DFT results

Crystal & Space group & System & Theory & r²SCAN adsorption energy E$_{ads}$ of molecularly adsorbed H$_{2}$O [eV] \\
\hline
Au4 N8 Ti11 & R$\bar{3}$m & (0001) slab & r²SCAN & -0.27 \\